## Mg-Si co-doped wurtzite AlN with 8.33% Mg and 8.33% Si on the cation sites, (0001) film at -3% biaxial strain, one quasi-random Al40Mg4Si4N48 cell
r²SCAN+rVV10 results
remark: this method missed its lab check
electromechanical coupling kt²: 2.7 %

## gas-phase reaction Ru(EtCp)(dmpd) + Si(OH)4 → Ru(OSi(OH)3)(dmpd) + EtCpH, second reactant: a molecular model of a silanol, in a model with no Si-H; surface modeled: silica; EtCpH: 1-ethylcyclopentadiene, dmpd: 2,4-dimethylpentadienyl
ωB97M-V//ωB97X-D3(BJ) results
remark: not checked against measurements; the saddle lies below the separated products; part of the path wasn't followed, so the barrier may be higher
activation enthalpy at 298 K (from separated reactants, singlet path): 152.4 kJ/mol